DFT results

PBEsol run on HfTi3 (Imm2) (remark: doubtful: it includes the strain energy of another functional's geometry) finished: mixing energy relative to Hf and Ti in the P63/mmc structure = 32.72 meV per atom